- Cd2HgSe2Te (Cm), P substituting for Se (next to 2 Cd and 2 Hg), 1 in 12: HSE06 (remark: doubtful: a missing or small moment may come from starting with too little spin, or none) ΔE$_{sub}$ 2.11 eV
- sodium lithium carbonate (P-62m), Cl incorporated on the O sublattice (ClO) (5-fold site), 1 of 18 replaced: MACE-MPA-0 (machine-learned potential) ΔE$_{sub}$ 3.52 eV
- HfZr$_{2}$TaS$_{8}$ (C2/m), Se incorporated on the S sublattice (SeS) (site 3 of 4), 1 of 16 replaced: HSE06+D3(BJ) ΔE$_{sub}$ 0.55 eV
- MoIr$_{3}$ (P6$_{3}$/mmc), Rh incorporated on the Mo sublattice (RhMo), 1 of 6 replaced: r²SCAN+SOC ΔE$_{sub}$ 1.69 eV
- W3MoSe3Te5 (P3m1), Pt substituting for W (next to 6 Se), 1 in 9: rVV10 (remark: doubtful) ΔE$_{sub}$ 2.07 eV
- beta′-MoO3 (P21/c), Mn substituting for Mo (4-fold site), 1 in 8: r2SCAN (remark: doubtful: it includes the strain energy of another functional's geometry) ΔE$_{sub}$ 4.95 eV
- Zr$_{2}$NiCu$_{3}$Si$_{4}$ (P-4m2), Ag incorporated on the Cu sublattice (AgCu) (site 1 of 3), 1 of 12 replaced: HSE06 ΔE$_{sub}$ 1.39 eV
- Nb2GaC MAX phase (P63/mmc), Al substituting for Ga, 1 in 8: HSE06 ΔE$_{sub}$ 0.07 eV